First-principles data

| formula | symmetry | method | remark | ΔE relative to P42/mnm [meV atom⁻¹] |
|---|---|---|---|---|
| α-KrF2 | - | optB88-vdW | doubtful: it includes the strain energy of another functional's geometry | -9.13 |
| CO2 | Pbcn | MACE-MPA-0+D3(BJ) (machine-learned potential) | - | 2.53 |